First-principles data

YScInN3 (space group C2) by DD-r²SCANH → theoretical widest gap near the Fermi level 2.743 eV, theoretical gap between filled and empty levels 2.743 eV
PdNi$_{3}$B$_{2}$ (space group Fmm2, No. 42) by PET-OMat-S (machine-learned potential) → volume 10 Å³/atom
TiNbCN(110) surface (space group C2/m, No. 12), 7.8 Å thick film by HSE06 hybrid DFT → density of states within about 0.2 eV of the Fermi level 0.239 states/eV per atom
WAgCu (space group I4mm, No. 107) by EAM (force field) → bulk modulus 123 GPa
Ba$_{2}$SrNBi (space group P2/m, No. 10), substitutional Sn on the Bi site, site fraction 1/6 by PBE0 (remark: doubtful) → theoretical widest gap near the Fermi level 0.397 eV, theoretical gap between filled and empty levels 0.397 eV
Sn$_{3}$Ge$_{8}$Si (space group P3m1, No. 156), substitutional As on the Si site, site fraction 1/4 by r2SCAN meta-GGA → lattice constant a 4.164 Å, lattice constant c 20.53 Å, mean distance from the doped site to its 4 nearest neighbours 2.580 Å, change in volume per atom 0.627 %
Bi2SbTe (space group R-3m) by MACE-MPA-0 (machine-learned potential) → volume 33 Å³/atom
Cu2HgSnSeTe3 (space group Cm), Br substituting for Se, 1 in 4 by DFT (PBEsol) → substitution energy 0.2 eV
Mg3CdZn3O7 (space group Cm), neutral Cd-on-Mg antisite (site 1 of 3), 28-atom cell by HSE06 hybrid DFT → theoretical widest gap near the Fermi level 2.642 eV, theoretical gap between filled and empty levels 2.642 eV
CoOsF$_{6}$ (space group R$\bar{3}$, No. 148) by CHGNet 0.3.0 (machine-learned potential) → shear modulus (Hill average) 18.56 GPa, Young's modulus (Hill average) 45.56 GPa, elastic constant C11 50.12 GPa, elastic constant C12 4.32 GPa, elastic constant C13 23.77 GPa, elastic constant C33 55.61 GPa
SrCd$_{2}$(110) surface (space group Imma, No. 74), 6.4 Å thick film by SOGGA → surface energy 0.8 J/m2
HfTiS$_{2}$Se$_{2}$ (space group C2/m, No. 12) by r²SCAN+D3(BJ) → volume 22 Å³/atom